r2SCAN run on Sr₂InO₃F (P4/nmm), same cell size and shape as Ba₂InO₃F finished: lowest optical phonon at the zone centre (negative if imaginary) = -66.08 cm⁻¹